* Cs3KRb2O6 (Imm2): hybrid DFT (HSE06) volume 24.4 Å³ per atom
* TiWMo2Co12 (P-6m2): PET-OMat-S (machine-learned potential) volume 11.5 Å³ per atom